{"compound": "YScGaN3", "space_group": "P3m1", "system": "-1% biaxial strain in the (0001) plane", "method": "HSE06", "calculated direct band gap [eV]": 2.910}
{"compound": "RuPbS4", "space_group": "Cmmm", "system": "at 2.5 GPa", "method": "LDA", "DOS near EF (about ±0.2 eV) [states/eV per atom]": 0.928}